2H-MoS2, substitutional N impurity at the S site, with the pure elements as reservoirs by rev-vdW-DF2 with HSE06 band edges (remark: not checked against measurements) => formation energy ΔEf with the Fermi level at the center of the bandgap 1.49 eV, defect charge state q (EF at midgap) -1 e
amorphous SiO2 with one OH group to six Si, containing one interstitial La atom, charge +1, mean over cells by r2SCAN (remark: the glass is a bond-switching model) => Q_Bader(La) at the initial minimum of the migration path 2.24 e, total spin magnetic moment at the initial NEB endpoint 0 μB, La nearest-neighbor distance before migration 2.15 Å, distortion energy of the amorphous matrix in the initial state of migration 7.69 eV
free-standing (010) slab of monoclinic (P21/c) Hf0.5Zr0.5O2 with 6 cation layers, Hf and Zr in alternate planes, with 1 × (O replaced by 2 Cl) on each face per 27 Å² cell by r²SCAN+rVV10 (remark: not checked against measurements) => mean bond distance from Cl to its 2 nearest-neighbor cations at the surface where the vacuum level is lower 2.62 Å, mean Bader partial charge of Cl with cation coordination number 2 at the lower-vacuum-level termination -0.66 e, mean bond distance from O to its 2 nearest-neighbor cations at the surface where the vacuum level is lower 1.94 Å, mean Bader partial charge of O with cation coordination number 2 at the lower-vacuum-level termination -1.19 e, mean bond distance from O to its 3 nearest-neighbor cations at the surface where the vacuum level is lower 2.06 Å, mean Bader partial charge of O with cation coordination number 3 at the lower-vacuum-level termination -1.30 e
ScGe2 [Cmcm], r2SCAN structure, axes c < a < b by PBEsol => areal ballistic conductance for transport normal to the (111) plane 0.634 ×10¹⁵ S/m²
zinc-blende GeSi [F-43m], Cu on Si's site by HSE06 => nearest-neighbour distance dNN of Cu (neighbour: Ge), charge +1 2.35 Å, Δr(Cu) from the lattice site, q = +1 0.12 Å, nearest-neighbour distance dNN of Cu (neighbour: Ge), charge 0 2.31 Å, Δr(Cu) from the lattice site, q = 0 0.06 Å, nearest-neighbour distance dNN of Cu (neighbour: Ge), charge -1 2.29 Å, Δr(Cu) from the lattice site, q = -1 0.02 Å
reactant adduct in the vapor-phase ligand-exchange step MoCl4 + SiH(CH3)3 → MoHCl3 + SiCl(CH3)3, triplet by ωB97M-V//ωB97X-D3(BJ) (remark: not checked against measurements) => enthalpy minus the summed enthalpies of the isolated reactants, all at 298 K -40.3 kJ/mol
B1 TiC, substitutional Ge impurity at the Ti site by RPBE (remark: not checked against measurements) => trace of the relaxation volume tensor 0.9 Å³, strain derivative of the formation energy under tensile biaxial strain in the (001) plane -20 meV/%, strain derivative of the defect formation energy under uniaxial tension along [100] -8 meV/%
surface reaction SiH2I* → SiHI* + H* on the Si-terminated IrSi(011) surface (axes b < a < c) by optB88-vdW//rev-vdW-DF2 (remark: not checked against measurements) => reaction energy E_rxn, non-interacting separate adsorbates -0.22 eV
the reaction MoO2Br2* → MoO2Br* + Br* on Mo(110) precovered with 10.7 O per nm², 1.12 nm² cell by r²SCAN+rVV10//rev-vdW-DF2 (remark: the same calculation in rev-vdW-DF2 missed its lab check on clean surfaces' barriers; the layer has a lower arrangement that the search missed; the barrier may be too high, as the path starts above the reactants' lowest state; the layer rearranges into a higher form than its reference, and a lower one may exist) => saddle-point energy with respect to the gaseous reactant -2.81 eV, ΔΔE_TS (covered − clean, each vs. gas phase) 2.94 eV
amorphous GaZnO_x (Ga/Zn = 2/1), O atom (bonded to 3 Ga at 1.85 to 1.93 Å), defect-free, quenched sample 2 by HSE06 on r²SCAN geometries (remark: such values missed their lab check; a learned potential made the glass) => C_Q(¹⁷O) 6.49 MHz
the gas-phase silylation In(CH3)3 + SiHCl3 → In(SiCl3)(CH3)2 + CH4 by transition-state theory with Eckart tunneling on CCSD(T)//ωB97X-D3(BJ) (remark: not checked against measurements; its basis overbinds saddles with such heavy atoms, so the barrier is probably too low) => base-10 logarithm of the limiting high-pressure rate constant k∞ in cm³ molecule⁻¹ s⁻¹ at 100 °C -32.6, base-10 logarithm of the limiting high-pressure rate constant k∞ in cm³ molecule⁻¹ s⁻¹ at 200 °C -29.0, base-10 logarithm of the limiting high-pressure rate constant k∞ in cm³ molecule⁻¹ s⁻¹ at 300 °C -26.6, base-10 logarithm of the limiting high-pressure rate constant k∞ in cm³ molecule⁻¹ s⁻¹ at 400 °C -24.8
diamond-cubic Ge [Fd-3m], S on Ge's site by DD-RSH-CAM (remark: an unsure finite-size correction; this method missed its lab check on levels) => ZPL for capture of a valence-band hole (initial charge state 0) 0.40 eV, E_rel (h⁺ capture at q = 0) 0.10 eV, average phonon energy ⟨ħω⟩ for hole trapping at a defect of charge 0 25 meV, lower limit of the Huang-Rhys parameter for hole capture at q = 0 3.9, classical activation barrier to radiationless hole capture at a centre of charge 0 0.24 eV, photoluminescence peak energy for radiative recombination of a valence-band hole with the defect in charge state 0 0.31 eV
amorphous hydrogenated silicon carbonitride (a-SiCN:H) containing 21 at.% hydrogen (Si46N32C26H28 model), reaction Si-N + HF → Si-F + H-N of one molecule with one Si-N bond, at one 1.79 Å bond picked as typical, with the attacked Si bonded to 3 N and 1 C, and the leaving N to 3 Si at angles of 116° and 120° to the bond by r²SCAN+rVV10 (remark: the glass is a bond-switching model; this glass's gap and easiest reactions may be those of defects; the attacked bond doesn't fully break) => zero-point contribution to the energy of reaction (referenced to the isolated molecule and pristine glass) 0.13 eV
free-standing monolayer h-BN by HSE06 (remark: such values missed their lab check) => energy of the top of the valence band, referenced to the vacuum level -6.57 eV
GaAs [F-43m], substitutional Be on the Ga sublattice at an anti-phase boundary on (110), after sliding sideways from the ideal structure, charge -1, relative to its site in the bulk by PBEsol on rescaled r²SCAN geometries (VASP) (remark: not checked against measurements) => site energy at 0.9 Å from the fault center with 1 Ga and 3 As neighbors 0.236 eV, segregation energy at a site with 4 arsenic neighbours, 3.0 Å from the fault centre 0.014 eV, segregation energy at a site with 4 arsenic neighbours, 5.0 Å from the fault centre -0.007 eV
polar orthorhombic (Pca21) ZrO2 with Co on 3.12% of the cation sites and compensating vacancies on 1.56% of the O sites, stress-free, one quasi-random Zr31CoO63 cell, uniform polarization reversal with the polar and spacer layers swapping roles by r²SCAN+rVV10 (remark: not checked against measurements) => ferroelectric switching barrier 41.6 meV per formula unit, energy of the switched state relative to the initial state, with the dopant sites unchanged 20.2 meV per formula unit, Ps = ΔP/2 along the c axis 50.2 μC cm⁻²